Simulation summary

- AuGaTeS (Cc): AMSET without the carriers' screening of phonons (r²SCAN's bands fitted to HSE06's, with spin-orbit coupling) AMSET electron drift mobility at T = 600 K 71 cm² V⁻¹ s⁻¹, maximum n-type power factor at 600 K (AMSET) 19.6 μW/(cm K²), AMSET thermopower at n = 10¹⁹ cm⁻³ and T = 600 K -345 μV K⁻¹, maximum n-type thermoelectric figure of merit at 600 K for an assumed κL 0.72, AMSET electron mobility along the second-best axis at 600 K 67 cm² V⁻¹ s⁻¹, 1/τ_POP (electrons, pure crystal, 600 K) 57.3 per ps
- BaSe2S (P-421m): strained cells' levels (r²SCAN, without spin-orbit coupling) deformation potential E_def of the valence band 2.1 eV
- monoclinic lanthanum orthovanadate: r²SCAN E_form -3.28 eV per atom
- As₂CuIn₃Se₂(001) slab (P4̄m2): r²SCAN+rVV10 surface formation energy 0.37 J m⁻²
- AsBe₂P₃Si₂ (C2): r²SCAN electron-phonon coupling strength calculated with r2SCAN at a hole concentration of 0.05 per atom 0.322, logarithmic average phonon frequency ω_log at 0.05 holes per atom in r2SCAN 35.3 meV, r2SCAN superconducting transition temperature from anisotropic theory with 0.05 holes per atom 0.3 K, superconducting Tc at 0.05 holes/atom (r2SCAN) 0.3 K
- Cu2InAlO4 (P-3m1): strained cells' levels (r²SCAN, without spin-orbit coupling) deformation potential E_def of the valence band 1.9 eV
- tetragonal platinum monoxide: r²SCAN density ρ 13.60 g cm⁻³, E_hull (compound itself excluded from the hull) 103 meV/atom, cohesive energy Ec 4.63 eV per atom; vs experiment: density 14.1 g/cm³
- GeS₄Tl₄ (Cc): r²SCAN+rVV10 E_form -0.50 eV per atom
- Ag₂CdGeTe₄ (I4̄): the study of doping limits (r²SCAN, against HSE06's band edges) p-type Fermi-level pinning energy above the valence-band maximum 0.03 eV, n-type Fermi-level limit below EC 0.21 eV
- CaCu₆La₂(303̄2) slab (P6/mmm): r²SCAN surface formation energy 1.01 J m⁻²
- In3AlSb4 (P-43m), (110) surface: r²SCAN+rVV10 surface formation energy 0.60 J m⁻²
- Ga₅MnV(210) slab (Cmmm): r²SCAN (remark: perhaps lowered by a distortion) surface formation energy 1.21 J m⁻²
- wurtzite cadmium(II) sulfide (P6₃mc), temperature: 600, bands: hse06, carriers: electrons, doping: 19: r²SCAN's bands fitted to HSE06's (with spin-orbit coupling) bandgap of the input band structure (HSE06 with SOC) 2.21 eV
- SrSn3S4 (R3m): r²SCAN total magnetic moment per atom 0.00 μ_B/atom
- BV₂(112) slab (I4/mcm): r²SCAN surface formation energy 3.48 J m⁻²
- LaNi4As2 (P42/mnm), (100) surface: r²SCAN surface formation energy 1.16 J m⁻²
- BBaS₃ (P2₁/c): r²SCAN density ρ 3.13 g cm⁻³, E_hull (compound itself excluded from the hull) 18 meV/atom, cohesive energy Ec 4.72 eV per atom
- MnO₈Sr₄Ti (Cmmm): r²SCAN+U bulk modulus 139 GPa
- BaCoO₆Te (P312), gap: own, wavelength: 589, thickness: 500: r²SCAN+U+rVV10 with independent particles and r²SCAN+U+rVV10's gap polarization-dependent absorption edge shift 0.18 eV, optical absorption coefficient α at 589 nm 1.87 per μm, theoretical maximum solar cell efficiency for a film 500 nm thick 22.5 %, IPA optical dielectric constant 5.01
- Au3Sn (I4/mmm): r²SCAN, with independent particles imaginary part of the film's refractive index at 193 nm 1.74, 193 nm refractive index (RI) of the film 1.34
- CuHg₂InS₄ (I4̄), temperature: 300: r²SCAN (remark: without scattering by electrons) lattice thermal conductivity along the most conductive direction at 300 K (BTE, r2SCAN) 1.11 W m-1 K-1, average lattice thermal conductivity κL at 300 K without isotope scattering (Boltzmann transport equation, r2SCAN) 1.03 W m-1 K-1, κ_lat along the a axis at 300 K from the phonon Boltzmann equation in r2SCAN 0.98 W m-1 K-1, lattice thermal conductivity along the b axis at 300 K (BTE, r2SCAN) 0.98 W m-1 K-1, lattice thermal conductivity along [001] at 300 K obtained by solving the BTE with r2SCAN force constants 1.11 W m-1 K-1
- B₂Cu₂SSe₃ (C2): r²SCAN, static, by perturbation theory static SHG coefficient d for parallel polarizations in the optimal direction 15.78 pm/V, zero-frequency second-order non-linear optical coefficient d of the powder 11.22 pm/V
- BaBiFMg (P4/nmm): r²SCAN+rVV10 modulus of elasticity in shear 25 GPa, Young's modulus of elasticity 63 GPa
- GdPb₃ (Pm3̄m): r²SCAN+rVV10 largest local moment 7.18 μB, magnetization 0.00 T, Fermi-level spin polarization magnitude 0.00 %, lowest energy among non-FM spin configurations, referenced to FM -19 meV per magnetic atom
- C₄HfNb₅ (C2/m): r²SCAN r2SCAN superconducting coherence length in the clean limit 1704 nm, r2SCAN London penetration depth λL in the clean limit 76 nm, r2SCAN-calculated λ × mean-squared phonon energy 541 meV², logarithmic average phonon frequency ω_log in r2SCAN 23.4 meV, defect-free depairing current density jdp 1.04 MA/cm²
- Cu₂Se₂SiTe₂Zn (C2): r²SCAN κ_lat along the a axis at 300 K from the phonon Boltzmann equation in r2SCAN 5.55 W m-1 K-1, lattice thermal conductivity along the b axis at 300 K (BTE, r2SCAN) 5.93 W m-1 K-1, lattice thermal conductivity along [001] at 300 K obtained by solving the BTE with r2SCAN force constants 6.01 W m-1 K-1, cutoff MFP giving half of the total lattice thermal conductivity at 300 K by the BTE with the r2SCAN meta-GGA 127.2 nm, average lattice thermal conductivity κL at 300 K without isotope scattering (Boltzmann transport equation, r2SCAN) 5.81 W m-1 K-1, proportion of heat-carrying phonon scattering due to four-phonon interactions in an r2SCAN BTE calculation at 300 K 12.5 %
- CaZn11 (I41/amd), (211) surface: r²SCAN surface formation energy 1.14 J m⁻²
- Na2SrCl4 (Cmc21): r²SCAN E_form -2.40 eV per atom
- ordered MgSe₀.₈S₀.₂(010) slab (Cmc2₁): r²SCAN surface formation energy 0.52 J m⁻²
- holmium ferrite perovskite: r²SCAN+U (remark: without scattering by spins) a-axis lattice thermal conductivity κ_lat at 600 K (r2SCAN+U, phonon BTE) 2.81 W m-1 K-1, lattice thermal conductivity along the b axis at 600 K (BTE, r2SCAN+U) 2.66 W m-1 K-1, κph ∥ c (600 K, BTE, r2SCAN with Hubbard U) 2.93 W m-1 K-1, largest principal value of the r2SCAN+U BTE lattice thermal conductivity tensor at 600 K 2.93 W m-1 K-1, average lattice thermal conductivity of the isotopically pure crystal at 600 K (BTE, r2SCAN+U) 2.81 W m-1 K-1
- BiF₆Mg (R3̄): r²SCAN (remark: the magnetic order is undecided) largest local moment 0.15 μB, magnetization 0.10 T
- Cs2Na2IrO4 (C2/m): r²SCAN attenuation length at a wavelength of 30.4 nm from time-dependent DFT 25.6 nm, attenuation length at a wavelength of 58.4 nm from time-dependent DFT 8.8 nm, 30.4 nm reflectivity calculated with time-dependent DFT 0.52 %, 58.4 nm reflectivity calculated with time-dependent DFT 8.7 %